First-principles data

Q: What does r2SCAN+U give for CsFeBP3O11 in Pnma?
A: The Neel temperature is 37 K, the mean field temperature is 57 K, the Curie Weiss temperature is -61 K, the magnon bandwidth is 6.1 meV, the fastest magnon speed is 4.6 km/s and the slowest magnon speed is 2.3 km/s.

Task: estimate the DFT (r2SCAN) result for Cu4ScTe4 in I-42m, No. 121.
Answer: mean Bader charge (Cu) 0.15 e, mean Bader charge (Sc) 1.58 e and mean Bader charge (Te) -0.55 e